Calculated properties

[optB88-vdW] WMoIr3Co3 (space group P-6m2, No. 187), neutral Ir vacancy defect (VIr), 24-atom cell, μ_i = μ_i(pure element) (remark: doubtful: it includes the strain energy of another functional's geometry): defect formation enthalpy ΔH_f = 2.18 eV
[r2SCANh] CdSn5Se6 (space group C2/m), neutral Se vacancy (site 1 of 2), 36-atom cell: calculated largest eigenvalue gap in the neighborhood of the Fermi level = 0.575 eV, calculated gap between the highest occupied and lowest unoccupied levels = 0.575 eV
[rVV10] CaMg2Cu4 (space group I4/mmm, No. 139), neutral Cu vacancy defect (VCu), cell size N_atoms = 28: near-Fermi-level density of states (DOS, window half-width ≈ 0.4 eV) = 0.387 states/eV per atom
[DFT-HSE06] YHOSe (space group P21/m, No. 11), (010) surface, 5.9 Å slab: specific surface energy = 0.68 J m-2
[DFT-PBEsol] Fe3CoSi4 (space group R3, No. 146): near-Fermi-level density of states (DOS, window half-width ≈ 0.4 eV) = 0.780 states/eV per atom, spin polarization ratio near the Fermi energy = -2.64 %, highest spin magnetic moment among all atomic sites = 0.487 μB
[DFT-PBEsol] ordered LaZnSi0.25Ge0.75 (space group C2, No. 5): near-Fermi-level density of states (DOS, window half-width ≈ 0.4 eV) = 0.553 states/eV per atom, Voigt–Reuss–Hill shear modulus = 56.25 GPa, E_Hill = 136.4 GPa, Γ-point frequency of the computational cell's topmost phonon branch = 338.6 cm^-1, LaZnSi–LaZnGe mixing energy (I-4m2 endmembers as reference) = 0.513 meV atom⁻¹, Poisson's ratio from the Hill-averaged bulk and shear moduli = 0.212
[DFT (LDA)] CsK2ScP2O8 (space group P-3m1), neutral H interstitial, 28-atom cell (remark: doubtful): total spin magnetic moment of the cell = 0.000 μB, highest spin magnetic moment among all atomic sites = 0.000 μB
[MACE-MPA-0 (machine-learned potential)] LaPd2Ga (space group R-3m), Zn substituting for Ga, 1 in 8: substitution energy = 0.34 eV
[SevenNet-0 (machine-learned potential)] ordered Sn0.5Ge0.4375Si0.0625 (space group P3m1, No. 156), neutral Sn vacancy defect (VSn) (site 4 of 8), 48-atom cell, μ_i = μ_i(pure element): defect formation enthalpy ΔH_f = 0.30 eV
[DFT-PBEsol] PuCo2 (space group Fd-3m), Pd substituting for Co, 1 in 16 (remark: doubtful): near-Fermi-level density of states (DOS, window half-width ≈ 0.4 eV) = 2.264 states/eV per atom, spin polarization ratio near the Fermi energy = 74.53 %, total spin magnetic moment of the cell = 26.44 μB, highest spin magnetic moment among all atomic sites = 4.524 μB
[MACE-MPA-0+D3(BJ) (machine-learned potential)] Mg2Zn3S4Te (space group R3m) (remark: without LO-TO splitting): maximum zone-center phonon frequency (no LO-TO splitting) = 367 cm^-1
[DFT-HSE06] ZrNi12 (space group C2/m, No. 12), Cu on the Ni site (CuNi) (12-fold site), 1 of 24 replaced (remark: doubtful: it includes the strain energy of another functional's geometry): substitution energy = 0.40 eV
[PET-OMat-S (machine-learned potential)] La2Ru3Ni (space group R-3m, No. 166), neutral Ru-on-La antisite defect (RuLa), 24-atom cell, μ_i = μ_i(pure element): defect formation enthalpy ΔH_f = 2.65 eV
[vdW-DF2] AlSiO3 (space group P-31m, No. 162): calculated E_gap = 4.02 eV
[SevenNet-l3i5 (machine-learned potential)] YTiCu3Pd3 (space group Pm, No. 6): bulk elastic modulus = 121 GPa
[DFT-r2SCAN] Pd3NiSb8 (space group R-3, No. 148), neutral Sb-on-Pd antisite defect (SbPd), cell size N_atoms = 24: average displacement of first-nearest-neighbor atoms away from the defect site = 0.207 Å, largest host-atom relaxation distance = 0.210 Å